{"formula": "MgGePAs", "sg": "I212121", "xc": "HSEsol", "computed band gap [eV]": 1.88}